Simulation summary

Mg2Pd3Pt3 (space group Pmmm) | r2SCAN meta-GGA | orbital-resolved DOS at EF for Pd 4d (eV⁻¹ per Pd atom) 1.10 | orbital-resolved DOS at EF for Pt 5d (eV⁻¹ per Pt atom) 1.10
ZrFe₄In (space group F4̄3m, No. 216) | r2SCAN meta-GGA | orbital-resolved DOS at EF for Zr 4d (eV⁻¹ per Zr atom) 0.87 | orbital-resolved DOS at EF for Fe 3d (eV⁻¹ per Fe atom) 1.07 | orbital-resolved DOS at EF for In 5s (eV⁻¹ per In atom) 0.019 | orbital-resolved DOS at EF for In 5p (eV⁻¹ per In atom) 0.42
VRh8Ga2 (space group C2/m) | r2SCAN meta-GGA | orbital-resolved DOS at EF for V 3d (eV⁻¹ per V atom) 0.72 | orbital-resolved DOS at EF for Rh 4d (eV⁻¹ per Rh atom) 0.88 | orbital-resolved DOS at EF for Ga 4s (eV⁻¹ per Ga atom) 0.038 | orbital-resolved DOS at EF for Ga 4p (eV⁻¹ per Ga atom) 0.16
Y₅GeSe₅ (space group C2/m, No. 12) | r²SCAN+rVV10 | orbital-resolved DOS at EF for Y 4d (eV⁻¹ per Y atom) 0.36 | orbital-resolved DOS at EF for Ge 4s (eV⁻¹ per Ge atom) 0.001 | orbital-resolved DOS at EF for Ge 4p (eV⁻¹ per Ge atom) 0.082 | orbital-resolved DOS at EF for Se 4p (eV⁻¹ per Se atom) 0.035
NbNiTeSe (space group Pmna, No. 53) | r²SCAN+rVV10 | orbital-resolved DOS at EF for Ni 3d (eV⁻¹ per Ni atom) 0.44 | orbital-resolved DOS at EF for Nb 4d (eV⁻¹ per Nb atom) 0.86 | orbital-resolved DOS at EF for Te 5s (eV⁻¹ per Te atom) 0.009 | orbital-resolved DOS at EF for Te 5p (eV⁻¹ per Te atom) 0.17 | orbital-resolved DOS at EF for Se 4p (eV⁻¹ per Se atom) 0.14
Ca₂MgSn (space group P4/mmm, No. 123) | r2SCAN meta-GGA | orbital-resolved DOS at EF for Ca 3d (eV⁻¹ per Ca atom) 0.25 | orbital-resolved DOS at EF for Sn 5s (eV⁻¹ per Sn atom) 0.008 | orbital-resolved DOS at EF for Sn 5p (eV⁻¹ per Sn atom) 0.45
La₆Zr₈F₄₇ (space group C2, No. 5) | r2SCAN meta-GGA | orbital-resolved DOS at EF for La 5d (eV⁻¹ per La atom) 0.081 | orbital-resolved DOS at EF for La 4f (eV⁻¹ per La atom) 0.098 | orbital-resolved DOS at EF for Zr 4d (eV⁻¹ per Zr atom) 1.03 | orbital-resolved DOS at EF for F 2p (eV⁻¹ per F atom) 0.025
BaIrAuBi2 (space group P21/m) | r²SCAN+rVV10 | orbital-resolved DOS at EF for Ba 5d (eV⁻¹ per Ba atom) 0.31 | orbital-resolved DOS at EF for Ir 5d (eV⁻¹ per Ir atom) 0.72 | orbital-resolved DOS at EF for Au 5d (eV⁻¹ per Au atom) 0.086 | orbital-resolved DOS at EF for Bi 6s (eV⁻¹ per Bi atom) 0.057 | orbital-resolved DOS at EF for Bi 6p (eV⁻¹ per Bi atom) 0.43
Ba₂ZnAl₂ (space group Immm, No. 71) | r2SCAN meta-GGA | orbital-resolved DOS at EF for Ba 5d (eV⁻¹ per Ba atom) 0.64 | orbital-resolved DOS at EF for Zn 3d (eV⁻¹ per Zn atom) 0.011 | orbital-resolved DOS at EF for Al 3p (eV⁻¹ per Al atom) 0.57
LaZrCo₁₀ (space group Pmmm, No. 47) | r2SCAN meta-GGA | orbital-resolved DOS at EF for La 5d (eV⁻¹ per La atom) 0.36 | orbital-resolved DOS at EF for La 4f (eV⁻¹ per La atom) 0.057 | orbital-resolved DOS at EF for Zr 4d (eV⁻¹ per Zr atom) 0.55 | orbital-resolved DOS at EF for Co 3d (eV⁻¹ per Co atom) 0.66
LaPd₄In₂Ga (space group R3̄m, No. 166) | r2SCAN meta-GGA | orbital-resolved DOS at EF for Ga 4p (eV⁻¹ per Ga atom) 0.33
Sr₂Co₃ (space group P3̄m1, No. 164) | r²SCAN+rVV10 | orbital-resolved DOS at EF for Sr 4d (eV⁻¹ per Sr atom) 0.55 | orbital-resolved DOS at EF for Co 3d (eV⁻¹ per Co atom) 0.36
La₄ZnIn₃ (space group P4/mmm, No. 123) | r2SCAN meta-GGA | orbital-resolved DOS at EF for La 5d (eV⁻¹ per La atom) 0.85 | orbital-resolved DOS at EF for La 4f (eV⁻¹ per La atom) 0.076 | orbital-resolved DOS at EF for Zn 3d (eV⁻¹ per Zn atom) 0.013 | orbital-resolved DOS at EF for In 5s (eV⁻¹ per In atom) 0.033 | orbital-resolved DOS at EF for In 5p (eV⁻¹ per In atom) 0.35
triclinic EuMo₆S₈ | r2SCAN meta-GGA | orbital-resolved DOS at EF for Eu 5d (eV⁻¹ per Eu atom) 0.13 | orbital-resolved DOS at EF for Eu 4f (eV⁻¹ per Eu atom) 3.05 | orbital-resolved DOS at EF for Mo 4d (eV⁻¹ per Mo atom) 0.86 | orbital-resolved DOS at EF for S 3p (eV⁻¹ per S atom) 0.27
Rh2Sn3 (space group P63/mmc) | r2SCAN meta-GGA | orbital-resolved DOS at EF for Rh 4d (eV⁻¹ per Rh atom) 0.35 | orbital-resolved DOS at EF for Sn 5s (eV⁻¹ per Sn atom) 0.043 | orbital-resolved DOS at EF for Sn 5p (eV⁻¹ per Sn atom) 0.24
CaZrPd₆ (space group P4/mmm, No. 123) | r2SCAN meta-GGA | orbital-resolved DOS at EF for Ca 3d (eV⁻¹ per Ca atom) 0.19 | orbital-resolved DOS at EF for Zr 4d (eV⁻¹ per Zr atom) 0.45 | orbital-resolved DOS at EF for Pd 4d (eV⁻¹ per Pd atom) 0.26
TaAl5 (space group P6322) | r2SCAN meta-GGA | orbital-resolved DOS at EF for Ta 5d (eV⁻¹ per Ta atom) 1.52 | orbital-resolved DOS at EF for Al 3p (eV⁻¹ per Al atom) 0.22
La₃Pd₃Cu (space group C2/m, No. 12) | r2SCAN meta-GGA | orbital-resolved DOS at EF for La 5d (eV⁻¹ per La atom) 1.10 | orbital-resolved DOS at EF for La 4f (eV⁻¹ per La atom) 0.092 | orbital-resolved DOS at EF for Pd 4d (eV⁻¹ per Pd atom) 0.13 | orbital-resolved DOS at EF for Cu 3d (eV⁻¹ per Cu atom) 0.087
CaMgAg₄In₂ (space group R3̄m, No. 166) | r2SCAN meta-GGA | orbital-resolved DOS at EF for Ca 3d (eV⁻¹ per Ca atom) 0.47 | orbital-resolved DOS at EF for Ag 4d (eV⁻¹ per Ag atom) 0.046 | orbital-resolved DOS at EF for In 5s (eV⁻¹ per In atom) 0.050 | orbital-resolved DOS at EF for In 5p (eV⁻¹ per In atom) 0.65
Na₂Sc₂Bi₂O (space group I4/mmm, No. 139) | r2SCAN meta-GGA | orbital-resolved DOS at EF for Sc 3d (eV⁻¹ per Sc atom) 0.063 | orbital-resolved DOS at EF for Bi 6s (eV⁻¹ per Bi atom) 0.001 | orbital-resolved DOS at EF for Bi 6p (eV⁻¹ per Bi atom) 0.10 | orbital-resolved DOS at EF for O 2p (eV⁻¹ per O atom) 0.010
AgGa2Se4 (space group P-42m) | r²SCAN+rVV10 | orbital-resolved DOS at EF for Ag 4d (eV⁻¹ per Ag atom) 0.35 | orbital-resolved DOS at EF for Ga 4s (eV⁻¹ per Ga atom) 0.005 | orbital-resolved DOS at EF for Ga 4p (eV⁻¹ per Ga atom) 0.032 | orbital-resolved DOS at EF for Se 4p (eV⁻¹ per Se atom) 0.71
LaYSi (space group I4/mmm) | r2SCAN meta-GGA | orbital-resolved DOS at EF for La 5d (eV⁻¹ per La atom) 0.69 | orbital-resolved DOS at EF for La 4f (eV⁻¹ per La atom) 0.063 | orbital-resolved DOS at EF for Y 4d (eV⁻¹ per Y atom) 0.84 | orbital-resolved DOS at EF for Si 3p (eV⁻¹ per Si atom) 0.14
LaFeAl3 (space group Pm-3m) | r2SCAN meta-GGA | orbital-resolved DOS at EF for La 5d (eV⁻¹ per La atom) 0.38 | orbital-resolved DOS at EF for La 4f (eV⁻¹ per La atom) 0.050 | orbital-resolved DOS at EF for Fe 3d (eV⁻¹ per Fe atom) 0.45 | orbital-resolved DOS at EF for Al 3p (eV⁻¹ per Al atom) 0.089
V₂RuGa (space group F4̄3m, No. 216) | r2SCAN meta-GGA | orbital-resolved DOS at EF for V 3d (eV⁻¹ per V atom) 0.49 | orbital-resolved DOS at EF for Ru 4d (eV⁻¹ per Ru atom) 0.24 | orbital-resolved DOS at EF for Ga 4s (eV⁻¹ per Ga atom) 0.020 | orbital-resolved DOS at EF for Ga 4p (eV⁻¹ per Ga atom) 0.051